{"formula": "bare NiSi(010), in the setting Pnma, whose b is the shortest axis", "case": "Cl atom (bonded to Al, and to Si of the surface) of intact adsorbed AlMe2Cl, coverage 0.89 per nm²", "xc": "PBEsol ΔSCF on r2SCAN+rVV10 geometries", "remark": "not checked against measurements; the thin slab distorts; the surface is metastable, as it has a lower form; at best metastable, as a reacted form is lower", "core-level Cl 2p3/2 binding-energy shift (relative to Cl bonded to Al in gaseous AlMe2Cl, after adding the adsorbate-free surface's work function) [eV]": -1.23}
{"formula": "bare W(110) slab", "case": "Cl atom (bonded to 3 W of the surface; one of 2 alike) of reacted AlCl3 (split into AlCl (on W) and 2 × Cl (on W)), coverage 0.88 per nm²", "xc": "RPBE ΔSCF on r2SCAN+rVV10 geometries", "remark": "not checked against measurements; other products may be lower", "ΔBE(Cl 2p3/2) vs. Cl bonded to Al in AlCl3(g) (adsorbate-free surface work function Φ added) [eV]": -1.99}
{"formula": "bare MgO(100)", "case": "Cl atom (bonded to Mg of the surface) of reacted SiMe3Cl (split into C3H9Si (on O) and Cl (on Mg)), coverage 0.71 per nm²", "xc": "r2SCAN ΔSCF on r2SCAN+rVV10 geometries", "remark": "not checked against measurements; other products may be lower", "Cl 2p3/2 XPS chemical shift from Cl bound to Si in gas-phase chlorotrimethylsilane (TMSCl) [eV]": -4.18, "initial-state part of the Cl 2p3/2 shift (relative to Cl bonded to Si in gaseous SiMe3Cl) [eV]": -3.14, "final-state (screening) part of the Cl 2p3/2 shift (relative to Cl bonded to Si in gaseous SiMe3Cl) [eV]": -1.04}
{"formula": "bare Ru(0001) slab", "case": "Cl atom (bonded to 3 Ru of the surface) of reacted WOCl4 (split into Cl3OW (on Ru) and Cl (on Ru)), coverage 0.99 per nm²", "xc": "RPBE ΔSCF on r2SCAN+rVV10 geometries", "remark": "not checked against measurements; other products may be lower", "ΔBE(Cl 2p3/2) vs. Cl bonded to W in WOCl4(g) (adsorbate-free surface work function Φ added) [eV]": -2.11}
{"formula": "bare Cu(111) slab", "case": "Cl atom (in ClH2Si; bonded to Si) of reacted SiH3Cl (split into ClH2Si (on Cu) and H (on Cu)), coverage 1.14 per nm²", "xc": "r2SCAN ΔSCF on r2SCAN+rVV10 geometries", "remark": "not checked against measurements; other products may be lower", "ΔBE(Cl 2p3/2) vs. Cl bonded to Si in SiH3Cl(g) (adsorbate-free surface work function Φ added) [eV]": -2.52, "initial-state contribution to the Cl 2p3/2 core-level shift relative to Cl bonded to Si in gas-phase SiH3Cl, with the work function of the adsorbate-free surface added [eV]": 0.41, "Cl 2p3/2 final-state shift (screening part only) vs. Si-bonded Cl in SiH3Cl(g), after adding the adsorbate-free surface work function [eV]": -2.93}
{"formula": "amorphous Al2O3 with 7.2 OH per nm²", "case": "Cl atom (bonded to Si; Cl-Si 2.21 Å; one of 2 alike) of intact adsorbed Si2Cl6, coverage 0.90 per nm²", "xc": "HSE06 ΔSCF on r2SCAN+rVV10 geometries", "remark": "not checked against measurements; one small patch, and a learned potential made the glass; the surface is metastable, as it has a lower form; a bond of the surface opens", "chemical shift ΔEb of the chlorine 2p3/2 binding energy relative to chlorine bonded to silicon in Si2Cl6 vapour [eV]": -2.66}
{"formula": "HfO2 (amorphous, 6.7 surface OH per nm²)", "case": "Cl atom (bonded to Mo) of intact adsorbed MoO2Cl2, coverage 0.84 per nm²", "xc": "PBEsol ΔSCF on r2SCAN+rVV10 geometries", "remark": "not checked against measurements; one small patch, and a learned potential made the glass", "chemical shift ΔEb of the chlorine 2p3/2 binding energy relative to chlorine bonded to molybdenum in MoO2Cl2 vapour [eV]": -2.98}
{"formula": "Mo(110)-(2×1) with 0.5 ML of O in threefold hollow sites", "case": "Cl atom (in Cl3Si; bonded to Si; one of 3 alike) of reacted SiCl4 (split into Cl3Si (on O) and Cl (on Mo)), coverage 0.89 per nm²", "xc": "RPBE ΔSCF on r2SCAN+rVV10 geometries", "remark": "not checked against measurements; other products may be lower", "ΔBE(Cl 2p3/2) vs. Cl bonded to Si in SiCl4(g) (adsorbate-free surface work function Φ added) [eV]": -1.43}
{"formula": "clean AlN(10-10) surface", "case": "Cl atom (in AlCl2; bonded to Al) of reacted AlCl3 (split into AlCl2 (on Al and N) and Cl (on Al)), coverage 1.08 per nm²", "xc": "PBEsol ΔSCF on r2SCAN+rVV10 geometries", "remark": "not checked against measurements; other products may be lower", "chemical shift ΔEb of the chlorine 2p3/2 binding energy relative to chlorine bonded to aluminum in AlCl3 vapour [eV]": -1.70}
{"formula": "Si(100)-(2×1), with one OH and one H on each dimer, and every OH on the same side of the row", "case": "Cl atom (in Cl3Hf; bonded to Hf; one of 3 alike) of the adsorbed product of the step O-H* + HfCl4 → O-HfCl3* + HCl, coverage 0.85 per nm²", "xc": "PBEsol ΔSCF on r2SCAN+rVV10 geometries", "remark": "not checked against measurements; the product may have lower forms", "chemical shift ΔEb of the chlorine 2p3/2 binding energy relative to chlorine bonded to hafnium in HfCl4 vapour [eV]": -2.54}
{"formula": "am-SiO2 with a surface F concentration of 4.1 at./nm²", "case": "Cl atom (in CH3AlCl; bonded to Al) of reacted AlMe2Cl (split into CH3AlCl (on O) and CH3 (on Si)), coverage 0.69 per nm²", "xc": "HSE06 ΔSCF on r2SCAN+rVV10 geometries", "remark": "not checked against measurements; one small patch, and a learned potential made the glass; the surface is metastable, as it has a lower form; other products may be lower", "core-level Cl 2p3/2 binding-energy shift (relative to Cl bonded to Al in gaseous AlMe2Cl) [eV]": -0.46}
{"formula": "clean NiAl(110) surface", "case": "Cl atom (in Cl4W; bonded to W, and to Al of the surface; one of 4 alike) of reacted WCl6 (split into Cl4W (on Al and Ni) and 2 × Cl (on Al and Ni)), coverage 1.08 per nm²", "xc": "r2SCAN ΔSCF on r2SCAN+rVV10 geometries", "remark": "not checked against measurements; other products may be lower", "ΔBE(Cl 2p3/2) vs. Cl bonded to W in WCl6(g) (adsorbate-free surface work function Φ added) [eV]": -2.07, "initial-state contribution to the Cl 2p3/2 core-level shift relative to Cl bonded to W in gas-phase WCl6, with the work function of the adsorbate-free surface added [eV]": 0.02, "Cl 2p3/2 final-state shift (screening part only) vs. W-bonded Cl in WCl6(g), after adding the adsorbate-free surface work function [eV]": -2.09}
{"formula": "clean RuAl(110) surface", "case": "Cl atom (bonded to Al and 2 Ru of the surface) of reacted HfCl4 (split into Cl3Hf (on Al and Ru) and Cl (on Al and Ru)), coverage 1.00 per nm²", "xc": "r2SCAN ΔSCF on r2SCAN+rVV10 geometries", "remark": "not checked against measurements; other products may be lower", "ΔBE(Cl 2p3/2) vs. Cl bonded to Hf in HfCl4(g) (adsorbate-free surface work function Φ added) [eV]": -2.55, "initial-state contribution to the Cl 2p3/2 core-level shift relative to Cl bonded to Hf in gas-phase HfCl4, with the work function of the adsorbate-free surface added [eV]": 0.43, "Cl 2p3/2 final-state shift (screening part only) vs. Hf-bonded Cl in HfCl4(g), after adding the adsorbate-free surface work function [eV]": -2.98}
{"formula": "adsorbate-free CoSi2(111) cut to expose an intact Si-Co-Si sandwich layer", "case": "Cl atom (bonded to Al) of intact adsorbed AlCl3, coverage 0.91 per nm²", "xc": "RPBE ΔSCF on r2SCAN+rVV10 geometries", "remark": "not checked against measurements", "ΔBE(Cl 2p3/2) vs. Cl bonded to Al in AlCl3(g) (adsorbate-free surface work function Φ added) [eV]": -2.70}
{"formula": "(100) surface of Si0.5Ge0.5 with each dimer capped by OH at silicon and H at germanium, the groups alternating sides along the row", "case": "Cl atom (in Cl3Hf; bonded to Hf; accepting an H bond from O; one of 3 alike) of the adsorbed product of the step O-H* + HfCl4 → O-HfCl3* + HCl, coverage 0.82 per nm²", "xc": "r2SCAN ΔSCF on r2SCAN+rVV10 geometries", "remark": "not checked against measurements; one random arrangement of the alloy; the product may have lower forms", "chemical shift ΔEb of the chlorine 2p3/2 binding energy relative to chlorine bonded to hafnium in HfCl4 vapour [eV]": -1.67, "Cl 2p3/2 CLS in the initial-state approximation, relative to Cl bonded to Hf in isolated HfCl4 molecules [eV]": -0.40, "Cl 2p3/2 BE shift due to final-state effects, referenced to Cl bound to Hf in HfCl4 vapor [eV]": -1.27}
{"formula": "amorphous Si3N4 (NH2: 4.3 nm⁻², NH: 4.3 nm⁻²)", "case": "Cl atom (bonded to Zr; one of 4 alike) of intact adsorbed ZrCl4, coverage 0.86 per nm²", "xc": "r2SCAN ΔSCF on r2SCAN+rVV10 geometries", "remark": "not checked against measurements; one small patch, and a learned potential made the glass; the surface is metastable, as it has a lower form", "chemical shift ΔEb of the chlorine 2p3/2 binding energy relative to chlorine bonded to zirconium in ZrCl4 vapour [eV]": -3.70, "Cl 2p3/2 CLS in the initial-state approximation, relative to Cl bonded to Zr in isolated ZrCl4 molecules [eV]": -2.50, "Cl 2p3/2 BE shift due to final-state effects, referenced to Cl bound to Zr in ZrCl4 vapor [eV]": -1.20}